Simulation summary

| Formula | Space group | Case | Theory | Remark | Result |
|---|---|---|---|---|---|
| isolated slab with 5 metal-atom layers built from bulk P42/nmc HfO2 in the (101) orientation | - | top and bottom surfaces each with 2 H2O added per 45 Å², Miller indices of the 3.6 × 3.6 × 5.2 Å cell | one-shot HSE06 on r2SCAN+rVV10 orbitals and geometries | the same calculation in r2SCAN+rVV10 missed its lab check; it may have no barrier to the lower form; only metastable | γ_surf (mean of both faces, relative to the crystal and free H2O at 0 K) 0.23 J/m^2; adsorption energy per H2O relative to the bare film (negative if favorable) -1.355 eV |
| unsupported 6-cation-layer ZrO2 (010) slab cleaved from the monoclinic P21/c phase | - | 1 O removed per 27 Å² of each surface, with 2 Cl added in place of each | one-shot HSE06 on r2SCAN+rVV10 orbitals and geometries | not checked against measurements | γ_surf (mean of both faces, relative to the crystal and free HCl and H2O at 0 K) 0.99 J/m^2; energy measured from bulk monoclinic (P21/c) and reservoirs of free HCl and H2O at 0 K 276.5 meV per cation; substitution energy per O replaced with 2 Cl, relative to the clean slab, with HCl as reactant and H2O as by-product (negative if exothermic) -0.507 eV; Δ(E_vac − E_VBM) relative to the bare film (bulk VBM, mean of the two faces) 0.50 eV |
| a free-standing (100) film of 6 cation layers cut from polar orthorhombic (Pca21) Hf0.5Zr0.5O2 | - | polar axis c, Hf and Zr in alternate planes, with 2 × (O replaced by NH) on each face per 26 Å² cell | r2SCAN+rVV10 | not checked against measurements | γ_surf (mean of both faces, relative to the crystal and free NH3 and H2O at 0 K) 3.24 J/m^2; energy measured from bulk monoclinic (P21/c) and reservoirs of free NH3 and H2O at 0 K 897.2 meV per cation; parent bulk phase energy with the monoclinic (P21/c) bulk set to zero 38.7 meV per cation; reaction energy ΔE per replacement of O with NH on the pristine film, consuming NH3 and releasing H2O (negative if favourable) 1.084 eV |
| free-standing rutile (P42/mnm) TiO2(001) slab with 10 cation layers | - | biaxial strain ε = +2%, bare surfaces | one-shot HSE06 on r2SCAN+rVV10 orbitals and geometries | not checked against measurements | γ_surf (mean of both faces, relative to the equally strained crystal) 1.28 J/m^2 |
| 6-cation-layer α-Al2O3(01-12) slab (corundum, R-3c) in vacuum | - | indices defined for lattice constants 4.8, 4.8, 13.0 Å, nothing adsorbed | r2SCAN+rVV10 | not checked against measurements | γ_surf (mean of both faces) 2.19 J/m^2; energy relative to the bulk α (corundum, R-3c) phase 553.9 meV per cation; abs. face-to-face vacuum-level offset 0.01 eV |
| Ru | P63/mmc, #194 | (0 1 -1 12) face, stepped surface with (0001) terraces, unreconstructed | DFT-PBEsol | not checked against measurements | γ_surf 3.25 J/m^2 |